According to r2SCAN meta-GGA, M-GdNbO4 (remark: without scattering by spins) has a phononic thermal conductivity κ_ph parallel to the crystallographic a axis at room temperature from the BTE at the r2SCAN level of 4.90 W/mK, a κ_ph(300 K) parallel to b from the Peierls–Boltzmann equation at the r²SCAN level of 3.85 W/mK, a phonon thermal conductivity along the c axis at room temperature from r2SCAN Boltzmann transport calculations of 4.95 W/mK, a κ_L (avg., isotopically pure, 300 K, r2SCAN-BTE) of 4.65 W/mK and a phonon thermal conductivity κ_ph in the direction where it is highest, from the Boltzmann equation with r2SCAN at room temperature of 5.18 W/mK.
According to r2SCAN+rVV10, LaY3Rh3PtSbTe3 (P6_3mc) (remark: without scattering by electrons; metallic, and in good metals electrons carry most of the heat; the lattice part leaves out scattering by electrons, so may be too high) has a phononic thermal conductivity κ_ph parallel to the crystallographic a axis at room temperature from the BTE at the r2SCAN level of 2.60 W/mK, a κ_ph(300 K) parallel to b from the Peierls–Boltzmann equation at the r²SCAN level of 2.60 W/mK, a phonon thermal conductivity along the c axis at room temperature from r2SCAN Boltzmann transport calculations of 1.34 W/mK, a κ_L (avg., isotopically pure, 300 K, r2SCAN-BTE) of 2.19 W/mK and a phonon thermal conductivity κ_ph in the direction where it is highest, from the Boltzmann equation with r2SCAN at room temperature of 2.60 W/mK.